Cl-covered Si(001)-2×1, strained by +3.0% in its plane, reaction SiH4(g) + Cl* → H* + SiH3Cl(g) (exchange with a surface group; the two bonds swap partners) at a surface Si atom, 2.51 nm² cell / HSE06-D3(BJ)//r2SCAN+rVV10 (remark: not checked against measurements) / E_ads before reaction (negative = bound): -0.17 eV / net reaction energy including product desorption, from separated reactants to separated products: 0.04 eV / energy of reaction from isolated reactants to adsorbed products, before any product desorbs: -0.15 eV / product desorption energy: 0.19 eV